Computed values

According to r2SCAN meta-GGA, MgZn3S2Te2 (space group C2) has a density of 4.544 g/cm³, a mean distance to the nearest neighbour of 2.442 Å, a lattice constant a of 12.93 Å, a lattice constant b of 5.819 Å, a lattice constant c of 5.842 Å and a β of the conventional cell of 116.1 °.
At the r2SCAN+D3(BJ) level, Hf2ZrTiSe8 (space group P3m1) shows a density of 6.376 g/cm³, a mean distance to the nearest neighbour of 2.645 Å, a lattice constant a of 3.715 Å, a lattice constant c of 24.57 Å and a mean distance from the Ti site to its 6 nearest neighbours of 2.587 Å.